Computed values

## HfZr3N4 (hafnium zirconium nitride) in P-6m2, -2.25% biaxial (0001) strain at constant perpendicular cell length
PET-OMat-S (machine-learned potential) results
energy relative to the unstrained cell: 23.40 meV/atom
mean in-plane stress, positive in tension: -14.48 GPa

## SnSi4C5 in I-4m2, (100)-plane biaxial strain: +0.75%
PET-MAD-S 1.6 (machine-learned potential) results
energy relative to the unstrained cell: 1.888 meV/atom
mean in-plane stress, positive in tension: 3.532 GPa

## Sc4In3N7 (scandium indium nitride) in R-3m, +2% biaxial (0001) strain at constant perpendicular cell length
PET-OMAD-S (machine-learned potential) results
energy relative to the unstrained cell: 13.26 meV/atom
mean in-plane stress, positive in tension: 8.650 GPa

## In2GaAlSb4 in R3m, -1% uniaxial strain along [11-20]
LDA results
energy relative to the unstrained cell: 0.653 meV/atom
uniaxial stress, positive in tension: -0.697 GPa

## Pt3In2 in P63/mmc, -2.25% uniaxial strain along [0001]
PET-OMAD-S (machine-learned potential) results
energy relative to the unstrained cell: 4.935 meV/atom
uniaxial stress, positive in tension: -3.954 GPa

## TbYAl4 in P6/mmm, +1.2% biaxial strain in the (11-20) plane
MACE-MPA-0 (machine-learned potential) results
energy relative to the unstrained cell: 2.904 meV/atom
mean in-plane stress, positive in tension: 1.809 GPa

## tetragonal perovskite potassium niobate, +2.25% biaxial (001) strain at constant perpendicular cell length
PBE results
energy relative to the unstrained cell: 16.07 meV/atom
mean in-plane stress, positive in tension: 7.936 GPa

## intermetallic Fe2Pt3 in R-3m, (0001)-plane biaxial strain: -0.5%
SevenNet-0 (machine-learned potential) results
energy relative to the unstrained cell: 1.579 meV/atom
mean in-plane stress, positive in tension: -3.776 GPa